First-principles data

[r2SCAN + defect scattering theory] orthorhombic NiSi (nickel monosilicide) in Pnma, F interstitial (remark: not checked against measurements; a host atom left its site as it relaxed): residual resistivity in the dilute limit (averaged over directions) = 18.7 μΩ cm per at.%, residual resistivity in the dilute limit (along a) = 14.4 μΩ cm per at.%, residual resistivity in the dilute limit (along b) = 20.0 μΩ cm per at.%, residual resistivity in the dilute limit (along c) = 21.7 μΩ cm per at.%
[LAK + defect scattering theory] orthorhombic TiSi (titanium monosilicide) in Pnma, H interstitial (remark: not checked against measurements; only the initial slope, as a whole at.% may add far less; may not be converged with the cell's size): residual resistivity in the dilute limit (averaged over directions) = 5.14 μΩ cm per at.%
[PBEsol + defect scattering theory] cubic PdAl in P2_13, O interstitial (remark: not checked against measurements): residual resistivity in the dilute limit = 48.9 μΩ cm per at.%
[r2SCAN + defect scattering theory] cubic Mo (molybdenum) in Im-3m, Ta substitutional (remark: spin-orbit coupling would change it): residual resistivity in the dilute limit = 0.306 μΩ cm per at.%